{"formula": "antiperovskite Ti3AlN", "xc": "r²SCAN", "remark": "has imaginary modes", "most imaginary phonon frequency [cm-1]": -117, "highest phonon frequency [cm-1]": 640}
{"formula": "layered perovskite K2SrTa2O7", "xc": "r²SCAN", "remark": "has imaginary modes", "most imaginary phonon frequency [cm-1]": -24, "highest phonon frequency [cm-1]": 912, "highest longitudinal phonon frequency at gamma [cm-1]": 821}
{"formula": "BaCa2MgSe4", "sg": "Cmcm", "xc": "r2SCAN+rVV10", "remark": "has imaginary modes", "most imaginary phonon frequency [cm-1]": -30, "highest phonon frequency [cm-1]": 345, "highest longitudinal phonon frequency at gamma [cm-1]": 345}
{"formula": "2H-barium manganite", "sg": "P6_3/mmc", "xc": "r2SCAN+U", "remark": "has imaginary modes", "most imaginary phonon frequency [cm-1]": -28, "highest phonon frequency [cm-1]": 687, "highest longitudinal phonon frequency at gamma [cm-1]": 676}
{"formula": "potassium permanganate (KMnO4)", "sg": "Pnma", "xc": "r²SCAN", "remark": "has imaginary modes", "most imaginary phonon frequency [cm-1]": -22, "highest phonon frequency [cm-1]": 1033, "highest longitudinal phonon frequency at gamma [cm-1]": 1033}
{"formula": "germanium monoxide (GeO)", "sg": "Imm2", "xc": "r2SCAN+rVV10", "remark": "has imaginary modes", "most imaginary phonon frequency [cm-1]": -17, "highest phonon frequency [cm-1]": 697, "highest longitudinal phonon frequency at gamma [cm-1]": 697}
{"formula": "triiron nitride (Fe3N)", "sg": "C222_1", "xc": "r²SCAN", "remark": "has imaginary modes", "most imaginary phonon frequency [cm-1]": -28, "highest phonon frequency [cm-1]": 564}
{"formula": "AgBiOS", "sg": "P4/nmm", "xc": "r²SCAN", "remark": "has imaginary modes", "most imaginary phonon frequency [cm-1]": -32, "highest phonon frequency [cm-1]": 505, "highest longitudinal phonon frequency at gamma [cm-1]": 504}
{"formula": "praseodymium chromate(V) (PrCrO4)", "sg": "I4_1/amd", "xc": "r2SCAN+U", "remark": "has imaginary modes", "most imaginary phonon frequency [cm-1]": -93, "highest phonon frequency [cm-1]": 952, "highest longitudinal phonon frequency at gamma [cm-1]": 942}
{"formula": "Sr5Al3F19", "sg": "I4/m", "xc": "r²SCAN", "remark": "has imaginary modes", "most imaginary phonon frequency [cm-1]": -70, "highest phonon frequency [cm-1]": 747, "highest longitudinal phonon frequency at gamma [cm-1]": 739}
{"formula": "rock-salt indium monoselenide", "sg": "Fm-3m", "xc": "r²SCAN", "remark": "has imaginary modes", "most imaginary phonon frequency [cm-1]": -24, "highest phonon frequency [cm-1]": 139}
{"formula": "copper(I) dichromate (Cu2Cr2O7)", "sg": "C2/c", "xc": "r2SCAN+U", "remark": "has imaginary modes", "most imaginary phonon frequency [cm-1]": -46}
{"formula": "Sb3TeSe6", "sg": "P21/m", "xc": "r2SCAN+rVV10", "remark": "has imaginary modes", "most imaginary phonon frequency [cm-1]": -110, "highest phonon frequency [cm-1]": 222}
{"formula": "Ba3V2Se8", "sg": "R-3m", "xc": "r2SCAN+rVV10", "remark": "has imaginary modes", "most imaginary phonon frequency [cm-1]": -33, "highest phonon frequency [cm-1]": 428, "highest longitudinal phonon frequency at gamma [cm-1]": 427}
{"formula": "TiNbO4", "sg": "P2_1/c", "xc": "r2SCAN+U", "remark": "has imaginary modes", "most imaginary phonon frequency [cm-1]": -86}
{"formula": "ordered ScTe0.2Se0.8", "sg": "Immm", "xc": "r²SCAN", "remark": "has imaginary modes", "most imaginary phonon frequency [cm-1]": -38, "highest phonon frequency [cm-1]": 289}